Crystal & Symmetry & System & Method & Remark & γ_surf [J/m2] \\
\hline
chalcopyrite AgAlS2 & I-42d & (110) surface, 8.0 Å film & PW91 & doubtful: it includes the strain energy of another functional's geometry & 0.45 \\
Ta2NbN3(10-10) surface & P-62m & 13.3 Å thick & DFT-PBE & - & 3.11 \\
TiMo5(1 0 0) surface & P2/m & 5.5 Å thick & WC & doubtful: it includes the strain energy of another functional's geometry & 3.56 \\
CaMoO4(0 0 1) surface & I4_1/a & 13.8 Å thick & DFT (LDA) & - & 0.65 \\
Ti2PBr(11-20) surface & P-6m2 & 6.7 Å thick & vdW-DF2 & doubtful: it includes the strain energy of another functional's geometry & 0.93 \\
CrNb2CN2(0 1 0) surface & Imm2 & 8.6 Å thick & DFT-PBEsol & - & 1.36 \\
MgCd2S3 & Pmn21 & (100) surface, 6.1 Å film & DFT-r2SCAN & - & 0.56 \\
BiSbSe3(0 1 0) surface & Cc & 11.2 Å thick & DFT-PBEsol & - & 0.16 \\
carobbiite (KF) & - & (0 0 1) surface plane, 15.9 Å thick & SCAN & doubtful: it includes the strain energy of another functional's geometry & 0.24 \\
Na2AgSn(10-10) surface & P6_3/mmc & 12.6 Å thick & DFT-PBE & - & 0.51 \\
C40 VSi2(0001) surface & P6_422 & 6.4 Å thick & PET-OMat-S (machine-learned potential) & - & 1.99 \\
Sr3Hg2 & P4/mbm & (100) surface, 4.6 Å film & MACE-MPA-0 (machine-learned potential) & - & 0.43 \\